Within SevenNet-l3i5 (machine-learned potential), LaBiScAlO6 (I-4) is found to have a volume of 12.2 Å³/atom.
Within LDA, Y₂Li₂MgSn (P6̄m2, #187) is found to have a volume of 22.9 Å³/atom.